Calculations on a Sb atom (in C8H24GeO2SbSi2; bonded to Ge and 2 Si) of the adsorbed product of the step O-Ge(OMe)3* + Sb(SiMe3)3 → O-Ge(OMe)2(Sb(SiMe3)2)* + SiMe3(OMe) (earlier: Ge(OMe)4 binds at O-H and loses OMe as MeOH) on α-cristobalite SiO2(101) surface with 4.9 single silanol groups per nm² (coverage 0.61 per nm²) with r2SCAN ΔSCF on r2SCAN+rVV10 geometries (remark: its lab check passed, but had no case like this; its calibration, in a metal, may not carry over; the product may have lower forms; less sure, as electrons probably drifted into a level that the hole pulls down) yield a BE(Sb 3d5/2) relative to E_vac of the surface prior to adsorption (single-line experimental calibration) of 534.02 eV.